DFT results

The band of the bend of SiH bonded to two Ge and Si (2 modes per cell) at the reacting site after the step GeH4(g) → GeH3* + H* (at the two atoms of one dimer (bare Si and bare Si)) on clean Si0.25Ge0.75(001)-2×1 (2.5 nm² cell) was studied in rev-vdW-DF2 (remark: the product may have lower forms), where its harmonic wavenumber (intensity-weighted mean) equals 579 cm-1. Within r²SCAN, the C-Zr pair (C(Al)–Zr(Al)) in corundum (aluminium oxide) (charge +2, C3 symmetry, local vibrational mode: the 2nd highest of 2, mostly of atoms other than the defect's C) (remark: its lab check passed, but had no case like this) is found to have a harmonic wavenumber of 1048 cm-1. Within r²SCAN, the C-O pair (C(Si)–O(N)) in β-silicon nitride (P63/m, no. 176) (charge 0, Cs symmetry, local vibrational mode: the only one, mainly a stretch of N-C) (remark: may lie within the host's longitudinal optical band) is found to have a harmonic wavenumber of 1159 cm-1, a harmonic wavenumber (¹³C in place of ¹²C at the defect's C) of 1135 cm-1 and a harmonic wavenumber (¹⁵N in place of ¹⁴N at an N 1.44 Å from the defect's C) of 1150 cm-1. Within HSE06 at r²SCAN's lattice, the P-H pair (P(Si)–H(i)) in hafnon (hafnium orthosilicate) (charge 0, Cs symmetry, local vibrational mode: the 2nd highest of 6, a bend or wag of H across its bond to P) is found to have a harmonic wavenumber of 1526 cm-1. The band of the O-H stretch of weakly hydrogen-bonded OH bonded to Ge (2 modes per cell) at the reacting site after the step O-H* + SiMe3(NMe2) → O-SiMe3* + HNMe2 on dimerized Ge(100)-(2×1) slab with one Ge–OH and one Ge–H bond per dimer (all Ge–OH on the same side of the row) (1.3 nm² cell) was studied in r²SCAN+rVV10 (remark: the product may have lower forms), where its harmonic wavenumber (intensity-weighted mean) equals 3669 cm-1 and its harmonic wavenumber with D in place of H equals 2672 cm-1. Within PBEsol at r²SCAN's lattice, the N-Si pair (N(O)–Si(Hf)) in baddeleyite-type hafnium dioxide (charge -1, at a 4-fold site of O, C1 symmetry, local vibrational mode: the 2nd highest of 2) (remark: its lab check passed, but had no case like this; may lie within the host's longitudinal optical band) is found to have a harmonic wavenumber of 812 cm-1. The P-H pair (P(N)–H(i)) in gallium(III) nitride (charge -1, Cs symmetry, local vibrational mode: the highest of 3, mainly a stretch of Ga-H) was studied in RPBE at r²SCAN's lattice, where its harmonic wavenumber equals 1735 cm-1. The band of the Si-N stretch of NH2 bonded to Si (mixed with the motion of the slab's own bonds; one mode per cell) at the reacting site after the step NH3(g) → NH2* + H* (at the two atoms of one dimer (bare Si and bare Si)) on bare Si(001)-2×1 (2.4 nm² cell) was studied in GGA-PBEsol (remark: the product may have lower forms), where its harmonic wavenumber equals 824 cm-1.